Task: estimate the phonons alone in r²SCAN, at 300 K result for tetragonal In2PdRhMg2 (space group P-4m2) (spin-orbit: if heavy).
Answer: phonon-limited resistivity at 300 K in r2SCAN, with any correction for spin-orbit coupling 8.49 μΩ cm and mean free path of electrons at 300 K in r2SCAN, with any correction for spin-orbit coupling 16.4 nm

Task: estimate the isotropic Eliashberg theory in r²SCAN result for Sc3Zr4Tc16Zn (space group P3m1).
Answer: superconducting temperature by isotropic Eliashberg theory in r2SCAN, with any correction for spin-orbit coupling 15.3 K

Q: What does DD-r²SCANH with spin-orbit coupling give for W3Mo3S20 (space group Pm)?
A: The computed band gap is 1.8 eV.

Q: What does r²SCAN+U give for triclinic ordered W0.5Mo0.5O3 (space group P-1) (remark: without LO-TO splitting)?
A: The highest zone-center phonon is 1051 cm⁻¹.

Task: estimate the r²SCAN with the gap of HSE06, with independent particles result for triclinic Ba4LiGe2ON5 (space group P1).
Answer: film's extinction coefficient k at 193 nm 1.13 and film's refractive index n at 193 nm 2.20

Q: What does perturbation theory (r²SCAN) give for orthorhombic AlLa3Te6 (space group Cmc21) (temperature: 900, bands: hse06, carriers: holes, doping: 19)?
A: The electronic permittivity, as AMSET was given it is 7.8.

Task: estimate the r²SCANh result for CsHf6O2(CN2)3F15 (space group Cm).
Answer: volume 16 Å³ per atom

Task: estimate the r²SCAN, with a whole hole result for tetragonal K4O2Br2 (space group I4/mmm) (element: O, hole: whole).
Answer: first inflection of the O K edge with a whole hole 531.3 eV, first peak of the O K edge with a whole hole 531.7 eV, cross-section at the first peak of the O K edge with a whole hole 4.160 Mb and tallest peak of the O K edge with a whole hole 531.7 eV

Task: estimate the r2SCAN result for the orthorhombic Li2ZnAl2C5N10(510) surface (space group C2221).
Answer: surface energy 0.5 J/m²

Task: estimate the r²SCAN+rVV10 result for the cubic Cu3Ge5P6(111) surface (space group I-43m) (remark: may be polar).
Answer: surface energy 1.1 J/m²

Task: estimate the DD-RSH-CAM result for tetragonal BeMgO2 (space group I-42d).
Answer: computed band gap 8.6 eV

Task: estimate the r2SCAN result for rhombohedral AlScLa2O6 (space group R-3).
Answer: electronic permittivity 4.57, lowest optical vibration at Γ 34 cm⁻¹, highest vibration at Γ, with the longitudinal shift 731 cm⁻¹ and mean frequency of the polar vibrations 152 cm⁻¹

Task: estimate the r²SCAN+rVV10 result for MgZn3S4 (space group P-43m).
Answer: magnetic moment 0.0 μB per atom

Task: estimate the r²SCANh result for Cu3AlSi2B12 (space group P42/mmc).
Answer: computed band gap 0.0 eV

Q: What does r2SCAN give for Sc4C3 (space group I-43d)?
A: The formation energy is -0.6 eV per atom.

Q: What does HSE06, with a shift set by hand give for trigonal Al2CaC2 (space group P-3m1) (wavelength: 405, thickness: 400, diameter: 20, bias: 0.8, gap: HSE06, bands: semilocal, shift: 0.2) (remark: with an input set by hand)?
A: The computed band gap in the photodiode is 1.79 eV.